DFT results

N in place of O at the 180° domain wall on (010) in polar orthorhombic (Pca21) HfO2, with the tetragonal pattern kept and the polar layers in register, at -1% biaxial strain across the polar axis, charge -1, defect at (0.25, 0.25, 0.25) of the non-polar parent's cell, 4-fold O site, one defect per 53 Å² of wall, wall moving with oxygen staying in its cation tetrahedron
functional: HSE06 on r2SCAN+rVV10 geometries
remark: not checked against measurements; uncorrected for its images' field, which can attract the wall
barrier for the wall to step through the defect (easier direction): 0.176 eV
barrier for the wall to step through the defect (harder direction): 0.416 eV
highest overall climb for the wall to pass the defect (easier direction): 0.423 eV
highest overall climb for the wall to pass the defect (harder direction): 0.428 eV

Zr dopant on the Hf site at the 180° (010) domain wall in orthorhombic Pca2_1 HfO2, with the tetragonal pattern kept and the polar layers in register, at +1% biaxial strain across the polar axis, charge 0, defect at (0, 0, 0) of the non-polar parent's cell, one defect per 53 Å² of wall, wall moving with oxygen staying in its cation tetrahedron
functional: HSE06 on r2SCAN+rVV10 geometries
remark: not checked against measurements
barrier for the wall to step through the defect (easier direction): 0.272 eV
barrier for the wall to step through the defect (harder direction): 0.287 eV
highest overall climb for the wall to pass the defect (easier direction): 0.336 eV
highest overall climb for the wall to pass the defect (harder direction): 0.337 eV
barrier for the same area of wall without the defect: 0.318 eV